compound, system, method, remark, E_B(Ge 2p) − ⟨E_B⟩(Ge 2p inside defect-free Si0.5Ge0.5) [eV]
pseudomorphic Si0.5Ge0.5 layer on the Si(001) substrate, Ge atom (bonded to 1 Si at 2.41 Å and 2 Ge at 2.45 to 2.52 Å; 2.1 Å from the defect's centre; 6.2 Å into the Si0.5Ge0.5 from the interface) at a Si vacancy (charge -1; spin moment 1 μB; 4.9 Å into the Si0.5Ge0.5 from the interface) in a stack, PBEsol ΔSCF on HSE06 geometries, atoms' shifts narrowly missed their lab check; one small model of the interface; the mean of any spin-split line, -0.67